Calculated properties

- wurtzite AlN in P63mc, C on N's site next to Hf on Al's site, charge +1, spin 1/2, about C3v symmetry: HSE06 net spin on all the Al atoms 0.03 electrons, net spin on all the C atoms 0.65 electrons, net spin on all the Hf atoms 0.13 electrons, net spin on all the N atoms 0.19 electrons
- C in Fd-3m, Al on C's site next to O on C's site, charge 0, spin 1/2, about Cs symmetry: DD-PBE0 on HSE06 geometries net spin on all the Al atoms 0.01 electrons, net spin on all the C atoms 0.90 electrons, net spin on all the O atoms 0.09 electrons
- h-BN, Al replacing B next to Al replacing B, in the +1 charge state with spin 1/2, roughly C2 point symmetry, at the measured lattice: PBEsol on HSE06 geometries net spin on all the Al atoms 0.01 electrons, net spin on all the B atoms 0.04 electrons, net spin on all the N atoms 0.95 electrons
- alpha-Al2O3, Ga replacing Al next to Zn replacing Al, +1 charge state, S = 1, near-C1 symmetry: DD-PBE0 on HSE06 geometries (remark: HSE06, which gave the structure, may spread the hole too far) net spin on all the Al atoms -0.04 electrons, net spin on all the Ga atoms 0.00 electrons, net spin on all the O atoms 1.90 electrons, net spin on all the Zn atoms 0.14 electrons
- HfZrO4 (hafnium zirconium oxide) in #7, Al replacing Hf next to H at an interstitial site, spin-1/2 center of approximate C1 symmetry in the +1 charge state, polar o-phase, Hf and Zr ordered on alternate (001) planes: PBEsol on HSE06 geometries (remark: a lower, rearranged state exists) net spin on all the Al atoms 0.00 electrons, net spin on all the H atoms 0.01 electrons, net spin on all the Hf atoms -0.01 electrons, net spin on all the O atoms 1.03 electrons, net spin on all the Zr atoms -0.01 electrons
- MgO in Fm-3m, Al on Mg's site next to Ti on Mg's site, charge +1, spin 1, about C2v symmetry: r2SCAN on HSE06 geometries net spin on all the Al atoms 0.01 electrons, net spin on all the Mg atoms 0.07 electrons, net spin on all the O atoms 0.28 electrons, net spin on all the Ti atoms 1.65 electrons
- zircon (ZrSiO4), Al replacing Si next to Al replacing Si, Q = -1, S = 1/2, point group ~Cs: HSE06 (remark: this charge is never the stable one) net spin on all the Al atoms -0.01 electrons, net spin on all the O atoms 1.03 electrons, net spin on all the Si atoms 0.00 electrons, net spin on all the Zr atoms -0.02 electrons
- HfSiO4 in #141, Al replacing Si next to Al replacing Si, Q = -1, S = 1/2, point group ~Cs: HSE06 (remark: this charge is never the stable one) net spin on all the Al atoms -0.01 electrons, net spin on all the Hf atoms -0.02 electrons, net spin on all the O atoms 1.03 electrons, net spin on all the Si atoms 0.00 electrons
- monoclinic HfO2 in #14, Al replacing Hf next to Sn replacing Hf, 0 charge state, S = 1/2, symmetry close to C1: r2SCAN on HSE06 geometries (remark: a lower, rearranged state exists) net spin on all the Al atoms -0.01 electrons, net spin on all the Hf atoms -0.02 electrons, net spin on all the O atoms 1.03 electrons, net spin on all the Sn atoms -0.01 electrons
- 3C-SiC, Al replacing Si next to B replacing Si, 3C phase, -1 charge state, spin-1/2 state, near-Cs symmetry: DD-PBE0 on HSE06 geometries net spin on all the Al atoms 0.06 electrons, net spin on all the B atoms 0.01 electrons, net spin on all the C atoms 0.88 electrons, net spin on all the Si atoms 0.05 electrons
- wurtzite GaN in P63mc, Al on Ga's site next to interstitial F, charge 0, spin 1/2, about Cs symmetry: DD-PBE0 on HSE06 geometries (remark: this charge is never the stable one) net spin on all the Al atoms 0.00 electrons, net spin on all the F atoms 0.08 electrons, net spin on all the Ga atoms -0.01 electrons, net spin on all the N atoms 0.93 electrons
- cassiterite (SnO2), Al replacing Sn next to In replacing Sn, Q = -1, S = 1/2, point group ~Cs: HSE06 net spin on all the Al atoms -0.01 electrons, net spin on all the In atoms 0.00 electrons, net spin on all the O atoms 1.02 electrons, net spin on all the Sn atoms -0.01 electrons